Computed values

| Crystal | Space group | Method | Result |
|---|---|---|---|
| Zn<sub>2</sub>Ba<sub>2</sub>P<sub>2</sub>O | C2/m, no. 12 | r2SCAN shifted to the HSE06 gap | theoretical absorption threshold measured from the band-gap energy 0.55 eV; direct optical absorption onset E<sub>onset</sub> at 10 μm⁻¹ 2.81 eV; α at 589 nm (direct transitions only) 0.46 per μm; theoretical maximum power conversion efficiency of a 0.5 μm thick solar cell from direct absorption 15.2 % |
| KPdPS4 | I4/mcm | r2SCAN+rVV10 | V<sub>zz</sub> at the K nucleus 1.22 ×10²¹ V/m²; EFG asymmetry parameter η at the K site 0.00; K NQCC (absolute value) 1.78 MHz; frequency of the uppermost K NQR line 0.890 MHz; V<sub>zz</sub> at the P nucleus -1.46 ×10²¹ V/m²; EFG asymmetry parameter η at the P site 0.00 |